First-principles data

We ran HSE on NiS5Ta [#63] and found that its calculated bandgap is 0.00 eV.
When O6S2Sr [#146] is calculated with r²SCAN+rVV10, the shear elastic modulus is 4.4 GPa, the E-modulus is 11.6 GPa, the negative ratio of transverse to axial strain is 0.32, the density ρ is 2.50 g/cm3, the bulk modulus −V(∂P/∂V) is 8.8 GPa and the elastic anisotropy (universal index) is 5.5.
When InMg4Pd [#140] is calculated with r²SCAN, the bare Drude plasma energy is 5.63 eV, the lowest principal unscreened plasma frequency is 5.23 eV, the position of the lowest plasmon resonance is 10.94 eV, the plasmonic quality factor −ε1/ε2 at 633 nm is 1.8, the opaque-surface solar absorptance α_sol is 21 % and the daylight transmittance of a 10 nm film is 29 %.
When AlCuPtRh [#216] is calculated with r²SCAN, the calculated bandgap is 0.00 eV.